NaCl-type CdS by DFT-PBE → bulk modulus 73 GPa; vs measured: CdS (hexagonal, P63mc): bulk modulus = 59 GPa (polycrystal, 293 K)
CaMnFeP2 (space group I-4m2, #119), (001) biaxial strain, ε = -2% by WC → volume 14 Å³ per atom
α-cristobalite-like CO2 (space group P41212, #92), (001) biaxial strain, ε = -3.6% by PET-OMat-S (machine-learned potential) → energy relative to the unstrained cell 22.39 meV/atom, mean in-plane stress, positive in tension -13.42 GPa
ReMoO6 (space group Pmm2, #25) by SevenNet-l3i5 (machine-learned potential) → lowest optical phonon at the zone centre (negative if imaginary) -140.9 cm⁻¹
Al5InN6 (space group P31m, #157) by optB88-vdW (remark: doubtful: it includes the strain energy of another functional's geometry) → formation energy -1.4 eV per atom
HgSnF6 (space group P4/mmm, #123) by SevenNet-l3i5 (machine-learned potential) (remark: doubtful: it includes the strain energy of another functional's geometry) → formation energy -2.0 eV per atom
Ca2TiNbO6 (space group P4/mmm) by DFT-PBEsol → volume 12 Å³ per atom
Zn5Ge3O8 (space group Cm, #8) by rVV10 → formation energy -1.2 eV per atom
Ir3Pb (space group Pm-3m, #221) by AM05 (remark: doubtful) → mean Fermi velocity 2.450 10⁵ m/s
NaY2FeO6 (space group R-3, #148) by DFT-r2SCAN → volume 12 Å³ per atom
WMo3S6Se2 (space group Pm) by GLLB-SC → computed band gap 1.3 eV
Cs2CuAlI6 (space group P4/mmm, #123) by PET-OMAD-S (machine-learned potential) (remark: without LO-TO splitting) → highest zone-center phonon 255 cm⁻¹
BaZnAsF (space group P4/nmm), -2.4% uniaxial strain along [100], other dimensions held by DFT-r2SCAN → energy relative to the unstrained cell 4.582 meV/atom, uniaxial stress, positive in tension -2.936 GPa
MnTe (space group Cmcm, #63), uniaxial strain ε = -3% along [010] by DFT (LDA) → density of states within about 0.4 eV of the Fermi level 0.580 states/eV per atom, largest spin moment on one atom 4.020 μB; vs measured: unstrained MnTe (NiAs type, P63/mmc): ordered moment = 5 μB (for Mn)
Al2PAs (space group R3m) by PET-OMAD-S (machine-learned potential) (remark: without LO-TO splitting) → highest zone-center phonon 412 cm⁻¹
Sb2S3, freestanding sheet, +1.6% uniaxial strain along the shortest lattice vector, other dimensions fixed by HSE06@PBE → electron affinity 5.1 eV
ilmenite-type LiTaO3 (space group R-3, #148) by DFT-r2SCAN → density 7.012 g/cm³, mean distance to the nearest neighbour 1.954 Å, lattice constant a 5.213 Å, lattice constant c 14.24 Å, mean distance from the Ta site to its 6 nearest neighbours 1.999 Å; vs measured: LiTaO3 (R3c): density = 7450 kg/m³, or 7.45 g/cm³ (single crystal, trigonal 3m)
ZrTi2VSi4 (space group Pmmm) by PET-OMat-S (machine-learned potential) → bulk modulus 129 GPa
GeSiO4 (space group C2/m), at 6 GPa by DFT-PBE → electron effective mass 0.38 electron masses
SrCaPbTiO6 (space group I-4), -2.25% biaxial strain in the (001) plane, other dimensions held by MACE-MPA-0 (machine-learned potential) → energy relative to the unstrained cell 13.21 meV/atom, mean in-plane stress, positive in tension -7.452 GPa
GeI2, freestanding sheet by DFT (LDA) → electron effective mass 0.21 electron masses
cubic SrSnO3 by DFT (LDA) → electron effective mass 0.20 electron masses
SnSi3 (space group P3m1, #156), at 3 GPa by DFT-r2SCAN → density of states within about 0.4 eV of the Fermi level 0.140 states/eV per atom
Pb2ZrSnO6 (space group Cm, #8), +2.4% (001) biaxial strain, out-of-plane dimension fixed by SevenNet-0+D3(BJ) (machine-learned potential) → energy relative to the unstrained cell 14.57 meV/atom, mean in-plane stress, positive in tension 6.238 GPa